Calculated properties

Calculations on a neutral selenium vacancy (site 1 of 3) in silver bismuth selenide (Ag3BiSe4) (Pmn2_1, #31) (periodic cell with 32 atoms) with DFT (r2SCAN) (remark: doubtful: the cells may differ in a second way, such as a distortion that only some of them made, so their differences needn't come from the stated change) yield a mean density of states in a window of roughly ±0.4 eV centred on EF of 0.513 states/eV per atom.
Calculations on carbon on the selenium site in 1T-titanium(IV) selenide (P-3m1, #164) (1/18 substitution) with r²SCAN+D3(BJ) yield a mean density of states in a window of roughly ±0.4 eV centred on EF of 0.248 states/eV per atom.
Calculations on a neutral Zr vacancy (site 2 of 2) in CaZr3N4 (P63/mmc) (48-atom cell) with DFT-PBEsol yield a mean density of states in a window of roughly ±0.4 eV centred on EF of 0.210 states/eV per atom.
Calculations on lanthanum on the yttrium site in Mg2YPd3 intermetallic (P4/mmm, #123) (1/4 substitution) with SevenNet-0 (machine-learned potential) yield a substitution energy E_sub of 0.43 eV.
Calculations on an atomically thin sheet of Mo2W3S6Se4 (Cm, #8) (1 layer thick) with TASK yield a computed band gap of 1.87 eV.
With PET-OMat-S (machine-learned potential), we obtain for Bi substituting for Co in C15 NbCo2 (Fd-3m) (1 in 16) a substitution energy E_sub of 2.15 eV.
With DFT-PBEsol, we obtain for CdZnBaCs2S4 (Cm, #8) a mixing energy relative to Cs2BaZn2S4 and Cs2BaCd2S4 in the C2/m structure of 8.756 meV/atom.
Calculations on a neutral Ni vacancy (6-fold site) in AuNi5Te8 (I-4m2) (28-atom cell) with optB88-vdW yield a mean density of states in a window of roughly ±0.4 eV centred on EF of 0.654 states/eV per atom.
Calculations on the (11-20) surface of ZrNbCAs (P-3m1) (5.0 Å film) with hybrid DFT (HSE06) yield a mean density of states in a window of roughly ±0.2 eV centred on EF of 0.419 states/eV per atom.
With SCAN+rVV10, we obtain for a neutral K interstitial in KCu3Se2 (C2/m) (36-atom cell, from the pure elements) (remark: doubtful: it includes the strain energy of another functional's geometry) a formation energy of 1.50 eV.
With DFT-PBEsol, we obtain for indium on the hafnium site in gadolinium hafnate (Fd-3m, #227) (1/8 substitution) a computed widest band gap in the vicinity of the Fermi level of 2.825 eV and a computed electronic gap between occupied and empty levels of 0.000 eV.
Calculations on the (110) surface of B2 ZnSc (Pm-3m, #221) (9.3 Å thick layer) with DFT (r2SCAN) yield a surface energy of 1.48 J/m².
Calculations on magnesium hafnium titanium oxide (Mg2HfTi3O10) (Cm, #8) with OFR2 yield a computed widest band gap in the vicinity of the Fermi level of 3.139 eV and a computed electronic gap between occupied and empty levels of 3.139 eV.
Calculations on CoAsO4 (Imma) with DFT (LDA) yield an electron effective mass of 1.06 m_e.
With r²SCAN+D4, we obtain for a neutral aluminum vacancy in indium gallium aluminum phosphide (InGaAlP3) (Cc, #9) (36-atom cell, μi = μi(pure element)) a formation energy of 5.33 eV.
With DFT (LDA), we obtain for Ni2In3Sn intermetallic (Pn-3m, #224) (remark: doubtful: it includes the strain energy of another functional's geometry) a mixing energy relative to NiSn2 and NiIn2 in the Fm-3m structure of -12.79 meV/atom.